## HfSb (P2₁3, #198)
DFT (r2SCAN) results
density: 11.29 g/cm³
energy above competing phases: 12 meV/atom
cohesive energy: 5.07 eV/atom
states at Fermi level: 0.40 per eV per atom

## KLa2AsSe2 (P-3m1)
r2SCAN+rVV10 results
density: 4.90 g/cm³
energy above competing phases: 4 meV/atom
cohesive energy: 4.98 eV/atom

## SrAl2O4 (C2)
DFT (r2SCAN) results
density: 3.54 g/cm³
energy above competing phases: 14 meV/atom
cohesive energy: 6.21 eV/atom

## ErCuO₂ (R3̄m, #166)
hybrid DFT (HSE06) results
density: 7.32 g/cm³
energy above competing phases: -10 meV/atom

## ZnSc₅Nb₆O₂₄ (P1, #1)
DFT (r2SCAN) results
density: 4.90 g/cm³
energy above competing phases: 42 meV/atom
cohesive energy: 6.70 eV/atom

## NaAl₇Cr₇Sb₈TeO₄₈ (Cmm2, #35)
r2SCAN+U results
density: 5.55 g/cm³
energy above competing phases: 57 meV/atom

## HfGeSe (I4/mmm, #139)
r2SCAN+rVV10 results
density: 9.78 g/cm³
cohesive energy: 5.48 eV/atom
states at Fermi level: 0.159 per eV per atom
experiment: HfGeSe (tetragonal, P4/nmm): density = 9.8 g/cm³ (X-ray density from lattice parameters)

## KGaTiO₄ (I4̄, #82)
DFT (r2SCAN) results
density: 2.92 g/cm³
energy above competing phases: 48 meV/atom
cohesive energy: 5.40 eV/atom

## TiGeO₃ (R3̄, #148)
DFT (r2SCAN) results
density: 3.85 g/cm³
energy above competing phases: 94 meV/atom
cohesive energy: 5.86 eV/atom

## Ce₁₆Cu₂Zr₃O₄₀ (I4/m, #87)
DFT (r2SCAN) results
density: 6.94 g/cm³
energy above competing phases: 50 meV/atom
cohesive energy: 6.79 eV/atom

## CoNi₅Al₂ (I4/mmm, #139)
DFT (r2SCAN) results
density: 7.63 g/cm³
energy above competing phases: 43 meV/atom
cohesive energy: 4.76 eV/atom
states at Fermi level: 0.62 per eV per atom

## indium monoselenide (P3̄m1, #164)
r2SCAN+rVV10 results
density: 5.47 g/cm³
energy above competing phases: -37 meV/atom
cohesive energy: 3.32 eV/atom
experiment: InSe (phase not stated): density = 5.55 g/cm³

## Sc₂Nb₂AlC₂Cl (R3̄m, #166)
DFT (r2SCAN) results
density: 4.70 g/cm³
energy above competing phases: 41 meV/atom
cohesive energy: 6.11 eV/atom
states at Fermi level: 0.27 per eV per atom

## CdGa₁₅As₁₅Po (Cm, #8)
r2SCANh results
density: 5.52 g/cm³
energy above competing phases: 57 meV/atom

## Ba₂Zr₂CdAl₇ (P3̄m1, #164)
DFT (r2SCAN) results
density: 3.91 g/cm³
cohesive energy: 3.82 eV/atom
states at Fermi level: 0.56 per eV per atom

## SrNiSi₄O₁₀ (P4/ncc, #130), no spin
r2SCAN+U results
density: 3.31 g/cm³

## La₂N₃ (Cmcm, #63)
DFT (r2SCAN) results
density: 6.40 g/cm³
energy above competing phases: 33 meV/atom
cohesive energy: 5.65 eV/atom
states at Fermi level: 0.39 per eV per atom

## FrRbS (Pnma, #62)
rev-vdW-DF2 results
density: 5.00 g/cm³

## La₂Cu₂In (P4/mbm, #127)
DFT (r2SCAN) results
density: 7.11 g/cm³
energy above competing phases: 7 meV/atom
cohesive energy: 3.98 eV/atom
states at Fermi level: 0.69 per eV per atom

## LaCuOTe (P4/nmm)
DFT (r2SCAN) results
density: 7.02 g/cm³
energy above competing phases: 9 meV/atom
cohesive energy: 5.32 eV/atom

## MgCr₃N₄ (Cmmm, #65)
DFT (r2SCAN) results
density: 5.48 g/cm³
energy above competing phases: 5 meV/atom
cohesive energy: 4.78 eV/atom
states at Fermi level: 0.33 per eV per atom

## lanthanum oxide (Pnma, #62)
DFT (r2SCAN) results
density: 6.23 g/cm³
cohesive energy: 6.87 eV/atom
experiment: La2O3 (P-3m1): density = 6.51 g/cm³ (approximate), cohesive energy = 7.0141 eV per atom (0 K)

## K2AuTaO4 (P4/mmm)
DFT (r2SCAN) results
density: 6.83 g/cm³
energy above competing phases: 7 meV/atom
cohesive energy: 5.24 eV/atom

## V4C3S2 (P-3m1)
DFT (r2SCAN) results
density: 4.75 g/cm³
energy above competing phases: 159 meV/atom
cohesive energy: 5.97 eV/atom
states at Fermi level: 0.31 per eV per atom

## Tl₅Cu₄Sc₁₀S₂₀ (P2/m, #10)
r2SCAN+rVV10 results
density: 4.76 g/cm³
energy above competing phases: 20 meV/atom
cohesive energy: 4.95 eV/atom
states at Fermi level: 0.17 per eV per atom

## TaGa₂Al (I4̄m2, #119)
DFT (r2SCAN) results
density: 9.28 g/cm³
energy above competing phases: -13 meV/atom
cohesive energy: 4.60 eV/atom
states at Fermi level: 0.14 per eV per atom

## HfBeSi (P63/mmc)
DFT (r2SCAN) results
density: 8.52 g/cm³
energy above competing phases: -89 meV/atom
cohesive energy: 5.63 eV/atom
states at Fermi level: 0.12 per eV per atom

## Bi3ScS6 (P21/c)
r2SCAN+rVV10 results
density: 5.96 g/cm³
energy above competing phases: 41 meV/atom
cohesive energy: 3.88 eV/atom

## NaLi₅Cu₄Be₅Sn₄SiS₂₀ (I4̄, #82)
r2SCANh results
density: 3.28 g/cm³
energy above competing phases: 25 meV/atom

## Ge₂VO₆ (Cmmm, #65)
r2SCAN+U results
density: 5.69 g/cm³
energy above competing phases: 0 meV/atom

## KGd(CO₃)₂ (C2/c, #15)
DFT (r2SCAN) results
density: 3.87 g/cm³
energy above competing phases: 73 meV/atom
cohesive energy: 5.93 eV/atom

## VCoSb (Pmm2, #25)
DFT (r2SCAN) results
density: 7.86 g/cm³
energy above competing phases: 49 meV/atom
cohesive energy: 4.17 eV/atom
states at Fermi level: 0.63 per eV per atom